Computed values

## orthorhombic Ba3Ag4Zn4 in Immm, no. 71
r²SCAN results
mean Bader charge (Ba): 1.24 e
mean Bader charge (Ag): -0.66 e
mean Bader charge (Zn): -0.26 e

## monoclinic BaNp4O12 in C2/m, no. 12
r²SCAN+U results
mean Bader charge (Ba): 1.61 e
mean Bader charge (Np): 2.83 e
mean Bader charge (O): -1.08 e

## Sc4ZrIr5 in P4/mmm
r²SCAN results
mean Bader charge (Sc): 1.63 e
mean Bader charge (Zr): 1.75 e
mean Bader charge (Ir): -1.66 e

## orthorhombic germanium(II) selenide in Pmmn, no. 59
r²SCAN results
mean Bader charge (Ge): 0.71 e
mean Bader charge (Se): -0.71 e

## YbNi4P2 in P42/mnm
r²SCAN results
mean Bader charge (Yb): 1.47 e
mean Bader charge (Ni): 0.01 e
mean Bader charge (P): -0.75 e

## monoclinic Sc4Nb2Ge3C3 in C2/c, no. 15
r²SCAN results
mean Bader charge (Sc): 1.62 e
mean Bader charge (Nb): 1.44 e
mean Bader charge (Ge): -1.08 e
mean Bader charge (C): -2.04 e

## tetragonal La2RuCu3Ga4 in P-4m2, no. 115
r²SCAN results
mean Bader charge (La): 1.53 e
mean Bader charge (Ru): -0.77 e
mean Bader charge (Cu): -0.53 e
mean Bader charge (Ga): -0.18 e

## triclinic C16H20Gd2O20S2 in P-1, no. 2
r²SCAN+rVV10 results
mean Bader charge (Gd): 2.32 e
mean Bader charge (H): 0.42 e
mean Bader charge (C): 0.40 e
mean Bader charge (O): -1.31 e
mean Bader charge (S): 3.39 e

## triclinic La3SnC in P-1, no. 2
r²SCAN results
mean Bader charge (La): 1.07 e
mean Bader charge (Sn): -1.88 e
mean Bader charge (C): -1.33 e

## monoclinic samarium hydroxysulfate in P2_1/c, no. 14
r²SCAN results
mean Bader charge (Sm): 2.35 e
mean Bader charge (H): 0.59 e
mean Bader charge (S): 4.12 e
mean Bader charge (O): -1.41 e

## Mn3AsO8 in P63mc
r²SCAN+U results
mean Bader charge (Mn): 1.95 e
mean Bader charge (As): 2.84 e
mean Bader charge (O): -1.09 e

## hexagonal PuOs3B2 in P6/mmm, no. 191
r²SCAN results
mean Bader charge (Pu): 1.36 e
mean Bader charge (Os): -0.29 e
mean Bader charge (B): -0.25 e

## tetragonal Li6FeO4 in P4_2/nmc, no. 137
r²SCAN+U results
mean Bader charge (Li): 0.88 e
mean Bader charge (Fe): 1.26 e
mean Bader charge (O): -1.63 e

## Ag2CuNiF6 in P21/c
r²SCAN+U results
mean Bader charge (Ag): 0.80 e
mean Bader charge (Cu): 1.44 e
mean Bader charge (Ni): 1.50 e
mean Bader charge (F): -0.76 e

## Nb2Rh2SnGe in Pm
r²SCAN results
mean Bader charge (Nb): 1.35 e
mean Bader charge (Rh): -1.30 e
mean Bader charge (Sn): 0.09 e
mean Bader charge (Ge): -0.20 e

## Ca13In6F43 in R3
r²SCAN results
mean Bader charge (Ca): 1.71 e
mean Bader charge (In): 2.15 e
mean Bader charge (F): -0.82 e

## tetragonal IrAgIn4 in I4/mcm, no. 140
r²SCAN results
mean Bader charge (Ir): -1.24 e
mean Bader charge (Ag): -0.22 e
mean Bader charge (In): 0.37 e

## orthorhombic Mg6Ag2Ga in Immm, no. 71
r²SCAN results
mean Bader charge (Mg): 1.35 e
mean Bader charge (Ag): -2.69 e
mean Bader charge (Ga): -2.74 e

## orthorhombic SrMgSn6 in Amm2, no. 38
r²SCAN results
mean Bader charge (Sr): 1.36 e
mean Bader charge (Mg): 1.41 e
mean Bader charge (Sn): -0.46 e

## tetragonal CuAu6Zn2 in P4_2/mnm, no. 136
r²SCAN results
mean Bader charge (Cu): 0.37 e
mean Bader charge (Au): -0.29 e
mean Bader charge (Zn): 0.70 e

## orthorhombic LaY3Al2 in Pmc2_1, no. 26
r²SCAN results
mean Bader charge (La): 0.69 e
mean Bader charge (Y): 1.20 e
mean Bader charge (Al): -2.15 e

## orthorhombic Ni2GeTe in Pmmn, no. 59
r²SCAN results
mean Bader charge (Ni): -0.06 e
mean Bader charge (Ge): 0.18 e
mean Bader charge (Te): -0.06 e

## L12 TiCo3 in Pm-3m
r²SCAN results
mean Bader charge (Ti): 1.38 e
mean Bader charge (Co): -0.46 e

## monoclinic La6AuSe5 in C2/m, no. 12
r²SCAN+rVV10 results
mean Bader charge (La): 1.56 e
mean Bader charge (Au): -1.93 e
mean Bader charge (Se): -1.49 e